Formula & Space group & Case & Functional & Remark & Result \\
\hline
tetragonal CuCoTi4 & No. 123 & (110)-plane biaxial strain: -0.5% & DFT (PBEsol) & - & density of states N(E) averaged over approximately E_F ± 0.2 eV 0.651 states/eV per atom; spin polarization ratio near the Fermi energy -1.01 %; maximum atom-resolved spin moment 0.345 Bohr magnetons; E_strained − E_unstrained 0.510 meV per atom; mean biaxial stress (tension positive) -1.040 GPa \\
hexagonal GaMnO3 & No. 194 & - & SCAN & - & density of states N(E) averaged over approximately E_F ± 0.2 eV 0.235 states/eV per atom; spin polarization ratio near the Fermi energy 100 %; maximum atom-resolved spin moment 3.903 Bohr magnetons \\
tetragonal PbAl8 & No. 139 & lattice parameters set to Al8Ge values & hybrid DFT (HSE06) & - & density of states N(E) averaged over approximately E_F ± 0.2 eV 0.358 states/eV per atom \\
orthorhombic AlIn3P4 & No. 65 & - & DFT (r2SCAN) & - & density of states N(E) averaged over approximately E_F ± 0.2 eV 0.453 states/eV per atom \\
Pt2CoNiAl6 & Pm & +3% biaxial strain in the (001) plane & r2SCAN-L & - & density of states N(E) averaged over approximately E_F ± 0.2 eV 0.321 states/eV per atom \\
tetragonal MnNi3La2Si4 & No. 115 & - & AM05 & - & density of states N(E) averaged over approximately E_F ± 0.2 eV 0.569 states/eV per atom; spin polarization ratio near the Fermi energy 23.28 %; maximum atom-resolved spin moment 2.581 Bohr magnetons \\
tetragonal Mo4Ta3Hf & No. 123 & - & TPSS & - & density of states N(E) averaged over approximately E_F ± 0.2 eV 0.955 states/eV per atom \\
monoclinic Hf3S4Te2 & No. 12 & - & optB86b-vdW & - & density of states N(E) averaged over approximately E_F ± 0.2 eV 0.147 states/eV per atom \\
orthorhombic In4AuLiCa2 & No. 38 & lattice parameters set to Sr2LiAuIn4 values & HLE17 & - & density of states N(E) averaged over approximately E_F ± 0.2 eV 0.445 states/eV per atom \\
tetragonal Pt6CrMo & No. 123 & (100)-plane biaxial strain: +2% & DFT (PBEsol) & - & density of states N(E) averaged over approximately E_F ± 0.2 eV 0.912 states/eV per atom; spin polarization ratio near the Fermi energy 44.09 %; maximum atom-resolved spin moment 3.149 Bohr magnetons; E_strained − E_unstrained 11.75 meV per atom; mean biaxial stress (tension positive) 6.159 GPa \\
monoclinic V2FeTeSe5 & No. 8 & lattice parameters set to FeV2TeS5 values & rVV10 & - & density of states N(E) averaged over approximately E_F ± 0.2 eV 0.554 states/eV per atom; spin polarization ratio near the Fermi energy -40.98 %; maximum atom-resolved spin moment 2.056 Bohr magnetons \\
tetragonal Ni3Pt2Fe3Mn2 & No. 123 & - & WC & doubtful & density of states N(E) averaged over approximately E_F ± 0.2 eV 0.755 states/eV per atom; spin polarization ratio near the Fermi energy -4.74 %; maximum atom-resolved spin moment 3.311 Bohr magnetons \\
hexagonal FeMn & No. 183 & - & rev-vdW-DF2 & - & density of states N(E) averaged over approximately E_F ± 0.2 eV 1.462 states/eV per atom; spin polarization ratio near the Fermi energy -15.82 %; maximum atom-resolved spin moment 3.353 Bohr magnetons \\
tetragonal Al3In5Ba2 & No. 115 & +1.5% biaxial strain parallel to (001), zero out-of-plane strain & DFT (PBEsol) & doubtful & density of states N(E) averaged over approximately E_F ± 0.2 eV 0.326 states/eV per atom \\
CsRbNbCl4Br2 & I-4m2 & - & DFT (LDA) & - & density of states N(E) averaged over approximately E_F ± 0.2 eV 1.160 states/eV per atom \\
orthorhombic NiPt4RuSi4 & No. 38 & +1% [100] uniaxial strain, lateral dimensions fixed & hybrid DFT (HSE06) & - & density of states N(E) averaged over approximately E_F ± 0.2 eV 0.355 states/eV per atom \\
monoclinic In2AuAg3Ba3 & No. 8 & (100)-plane biaxial strain: +1% & hybrid DFT (HSE06) & - & density of states N(E) averaged over approximately E_F ± 0.2 eV 0.504 states/eV per atom \\
Y2Pt2In & P4/mbm & +3% biaxial strain in the (001) plane & hybrid DFT (HSE06) & doubtful & density of states N(E) averaged over approximately E_F ± 0.2 eV 0.385 states/eV per atom \\
hexagonal GaIn2Mg3Ba3 & No. 189 & (11-20)-plane biaxial strain: +2% & DFT (LDA) & - & density of states N(E) averaged over approximately E_F ± 0.2 eV 0.898 states/eV per atom \\
rhombohedral PbAg4 & No. 166 & - & DFT (r2SCAN) & - & density of states N(E) averaged over approximately E_F ± 0.2 eV 0.273 states/eV per atom \\
rhombohedral W5Nb2 & No. 166 & (11-20)-plane biaxial strain: +2% & DFT (PBEsol) & - & density of states N(E) averaged over approximately E_F ± 0.2 eV 0.419 states/eV per atom; E_strained − E_unstrained 17.07 meV per atom; mean biaxial stress (tension positive) 8.400 GPa \\
orthorhombic InRuMg & No. 38 & - & LDA+SOC & - & density of states N(E) averaged over approximately E_F ± 0.2 eV 0.449 states/eV per atom \\
Ti2TaSn & P42/mmc & - & DFT (LDA) & - & density of states N(E) averaged over approximately E_F ± 0.2 eV 1.685 states/eV per atom \\
Mo2C & I4/mcm & - & SG4 & - & density of states N(E) averaged over approximately E_F ± 0.2 eV 0.660 states/eV per atom \\